A Ti_Pt[0] center (next to 2 Pt, 8 Si and 4 W) in tetragonal TiWPt2Si4 in P4/mmm, No. 123 (32-atom cell) was studied in vdW-DF-cx, where its density of states within about 0.4 eV of the Fermi energy equals 0.565 states/eV per atom.
An I_Te center (site 3 of 3) in trigonal SiTe (silicon monotelluride) in P-3m1, No. 164 (1 in 24) was studied in SCAN+rVV10, where its density of states within about 0.4 eV of the Fermi energy equals 0.164 states/eV per atom.
A Pb_Al center in monoclinic Zr6AlC4 in P21/m, No. 11 (1 in 4) was studied in BLYP, where its density of states within about 0.4 eV of the Fermi energy equals 0.366 states/eV per atom.
Within OFR2, tetragonal Ti5In11 in P4mm, No. 99 is found to have a density of states within about 0.4 eV of the Fermi energy of 0.547 states/eV per atom.
Within HSE06, a neutral P vacancy in Y4AsP2 in P21/m (28-atom cell) is found to have a density of states within about 0.4 eV of the Fermi energy of 0.518 states/eV per atom.
Within N12, a V_Sr[0] center in tetragonal Sr2Au4ZnSi3 in P-4m2, No. 115 (30-atom cell) is found to have a density of states within about 0.4 eV of the Fermi energy of 0.392 states/eV per atom.
Ti substituting for Y in LaYRu2Zn in Cm (1 in 6) was studied in r²SCAN+SOC, where its density of states within about 0.4 eV of the Fermi energy equals 0.712 states/eV per atom.
Within HSE12s, Nb6PtGe in Pm-3 is found to have a density of states within about 0.4 eV of the Fermi energy of 1.075 states/eV per atom.
hexagonal WMn2 in P63/mmc, No. 194 was studied in HSE06 (remark: doubtful: the cells may differ in a second way, such as a distortion that only some of them made, so their differences needn't come from the stated change), where its density of states within about 0.4 eV of the Fermi energy equals 0.724 states/eV per atom.
ScNi2Ge3 in I4/mmm was studied in r2SCAN, where its density of states within about 0.4 eV of the Fermi energy equals 0.487 states/eV per atom.
Within r2SCAN, a Zn_Al center (8-fold site) in tetragonal Y2Pt4AgAl3 in P-4m2, No. 115 (16.7% Zn) is found to have a density of states within about 0.4 eV of the Fermi energy of 0.412 states/eV per atom.
A neutral B vacancy in Sc3BC3 in P4/mmm (28-atom cell) was studied in PBEsol, where its density of states within about 0.4 eV of the Fermi energy equals 0.339 states/eV per atom.
A Cu_Zn center in hexagonal La6CoZn2 in P-62m, No. 189 (1 in 6) was studied in OFR2, where its density of states within about 0.4 eV of the Fermi energy equals 1.232 states/eV per atom.
trigonal CoCu in P3m1, No. 156 was studied in PBEsol, where its density of states within about 0.4 eV of the Fermi energy equals 0.806 states/eV per atom, its spin polarisation in the vicinity of the Fermi level equals -52.23 % and its largest local magnetic moment (spin contribution) equals 1.650 μB.
A V_Si[0] center (next to 3 Ti and 3 W) in trigonal WTi2C2Si in P3m1, No. 156 (48-atom cell) was studied in r2SCAN, where its density of states within about 0.4 eV of the Fermi energy equals 0.384 states/eV per atom.
Within HSEsol, a C_i[0] center in tetragonal Ti2NbCN2 in I4/mmm, No. 139 (30-atom cell) is found to have a density of states within about 0.4 eV of the Fermi energy of 0.269 states/eV per atom.
Within TASK, a neutral Co vacancy (6-fold site) in Co5NiSe8 in I-4m2 (28-atom cell) is found to have a density of states within about 0.4 eV of the Fermi energy of 0.595 states/eV per atom.
Si4CGe3 in Cm was studied in PBEsol, where its density of states within about 0.4 eV of the Fermi energy equals 0.118 states/eV per atom, its Voigt–Reuss–Hill shear modulus equals 58.98 GPa, its Hill Young's modulus E_H equals 146.7 GPa, its ν (Hill average) equals 0.244, its empirically predicted hardness H_V equals 8.905 GPa and its isotropic aggregate V_P equals 6.659 km/s.
Within r²SCAN+SOC, a V_S[0] center (site 4 of 5) in trigonal Ti2Mo2S5Te3 in P3m1, No. 156 (36-atom cell) is found to have a density of states within about 0.4 eV of the Fermi energy of 0.485 states/eV per atom.
Within rVV10, a Cl_S center (site 5 of 7) in monoclinic TaW3S7Se in Pm, No. 6 (1 in 28) is found to have a density of states within about 0.4 eV of the Fermi energy of 0.223 states/eV per atom.
A Mg_Sb center in monoclinic BaAuSbSe3 in P21/m, No. 11 (1 in 4) was studied in PBEsol, where its density of states within about 0.4 eV of the Fermi energy equals 0.068 states/eV per atom.
Within LDA, D019 Ti3In in P63/mmc, No. 194 is found to have a density of states within about 0.4 eV of the Fermi energy of 1.213 states/eV per atom.
A Cr_Cu center in L21 TiCu2Al (1 in 16) was studied in LDA, where its density of states within about 0.4 eV of the Fermi energy equals 0.473 states/eV per atom.
A Nb_Zr center in monoclinic HfZrO in P21/c, No. 14 (1 in 8) was studied in HSE06, where its density of states within about 0.4 eV of the Fermi energy equals 0.253 states/eV per atom.
Within GAM, a V_Ca[0] center (next to 1 Ga and 7 Zn) in orthorhombic Ca6Zn5Ga in Cmmm, No. 65 (36-atom cell) is found to have a density of states within about 0.4 eV of the Fermi energy of 0.642 states/eV per atom.
Within HSE06, a Ca_La center (20-fold site) in hexagonal LaCo4B in P6/mmm, No. 191 (1 in 6) (remark: doubtful: the cells may be in different spin or electronic states, so their differences needn't come from the stated change) is found to have a density of states within about 0.4 eV of the Fermi energy of 0.367 states/eV per atom, a spin polarisation in the vicinity of the Fermi level of -21.97 %, a net μ_spin per cell of 31.85 μB and a largest local magnetic moment (spin contribution) of 1.980 μB.
A neutral Rh-on-Zn antisite in Ca2Rh3Zn in R-3m (24-atom cell) was studied in r2SCAN, where its density of states within about 0.4 eV of the Fermi energy equals 0.695 states/eV per atom.
Within r2SCAN, an Au_Al[0] center in rhombohedral MgScAu4Al2 in R-3m, No. 166 (32-atom cell) is found to have a density of states within about 0.4 eV of the Fermi energy of 0.371 states/eV per atom.
Within r2SCAN, a V_Ge[0] center (site 3 of 3) in tetragonal La2Pt3InGe4 in P-4m2, No. 115 (30-atom cell) is found to have a density of states within about 0.4 eV of the Fermi energy of 0.381 states/eV per atom.
Within HSE06+D3(BJ), a V_Te[0] center (site 4 of 4) in monoclinic Zr3TiTe8 in C2/m, No. 12 (24-atom cell) is found to have a density of states within about 0.4 eV of the Fermi energy of 0.353 states/eV per atom.
Within r2SCAN, Ir substituting for Rh in V7Rh in Im-3m (1 in 4) is found to have a density of states within about 0.4 eV of the Fermi energy of 1.186 states/eV per atom.
Within HISS, monoclinic Nb4AsP3 in Cm, No. 8 is found to have a density of states within about 0.4 eV of the Fermi energy of 0.130 states/eV per atom.